Simulation summary

| compound | case | functional | remark | barrier to diffuse 10 Å from its lowest-energy site [eV] |
|---|---|---|---|---|
| Ag_i in a-Si:H ([H] = 10 at.%) | net charge +1, mean of the cells | r2SCAN meta-GGA | not checked against measurements; a learned potential made the glass | 1.16 |
| K atom dissolved interstitially in amorphous ZrSiO4 | net charge +1, mean of the cells | HSE06 on r²SCAN geometries | not checked against measurements; a learned potential made the glass | 2.98 |
| K interstitial in hydrogenated amorphous silicon carbonitride (a-SiCN:H, 21 at.% H) | net charge 0, mean of the cells | r²SCAN+rVV10 on r²SCAN geometries | not checked against measurements; the glass is a bond-switching model; charge or spin leaves the guest in some cells; the guest binds to a flaw of the glass in some cells; a lower path may be missing | 2.80 |
| added Zn atom in a-SiN:H (H content 20 at.%) | net charge 0, mean of the cells | HSE06 on r²SCAN geometries | not checked against measurements; the glass is a bond-switching model; a lower path may be missing; the guest binds to a flaw of the glass in some cells | 2.38 |
| interstitial Li in low-density vitreous SiO2 | net charge +1, mean of the cells | PBEsol on r²SCAN geometries | not checked against measurements; the glass is a bond-switching model | 0.61 |
| H-free amorphous silicon oxycarbide (9% C) with one extra Zn atom | net charge 0, mean of the cells | HSE06 on r²SCAN geometries | not checked against measurements; the glass is a bond-switching model; a lower path may be missing | 1.70 |
| Sr atom dissolved interstitially in amorphous Al2O3 | net charge +2, mean of the cells | PBEsol on r²SCAN geometries | not checked against measurements; a learned potential made the glass; a lower path may be missing | 3.79 |
| an extra Na atom in amorphous CaMgSi2O6 | charge 0, mean over cells | HSE06 on r²SCAN geometries | not checked against measurements; a learned potential made the glass; charge or spin leaves the guest in some cells; an electronic state is unsure | 2.14 |
| Cd atom dissolved interstitially in amorphous Al2O3 | net charge +2, mean of the cells | r²SCAN+rVV10 on r²SCAN geometries | not checked against measurements; a learned potential made the glass; a lower path may be missing | 3.45 |
| Na interstitial in hydrogenated amorphous silicon carbonitride (a-SiCN:H, 39 at.% H) | net charge +1, mean of the cells | PBEsol on r²SCAN geometries | not checked against measurements; the glass is a bond-switching model | 0.84 |
| single Cu atom inserted into an organosilicate glass network (SiCOH) with a 2:3 ratio of methyl groups to Si atoms | net charge +1, mean of the cells | HSE06 on r²SCAN geometries | not checked against measurements; the glass is a bond-switching model | 0.70 |
| extra Co atom in OSG (SiCOH) with a methyl group on every Si | net charge +1, mean of the cells | DD-PBE0 on r²SCAN geometries | not checked against measurements; the glass is a bond-switching model; a saddle is unconfirmed | 0.98 |
| Sr interstitial in hydrogenated amorphous silicon carbonitride (a-SiCN:H, 39 at.% H) | net charge 0, mean of the cells | DD-PBE0 on r²SCAN geometries | not checked against measurements; the glass is a bond-switching model; a lower path may be missing | 2.66 |
| an extra Li atom in phosphosilicate glass with one P to eight Si | charge +1, mean over cells | PBEsol on r²SCAN geometries | not checked against measurements; the glass is a bond-switching model | 0.79 |
| an extra Sb atom in amorphous Al2O3 | charge +1, mean over cells | PBEsol on r²SCAN geometries | not checked against measurements; a learned potential made the glass; a lower path may be missing | 4.20 |
| Sc atom dissolved interstitially in amorphous InGaZnO4 | net charge +3, mean of the cells | DD-PBE0 on r²SCAN geometries | not checked against measurements; a learned potential made the glass; a lower path may be missing | 3.15 |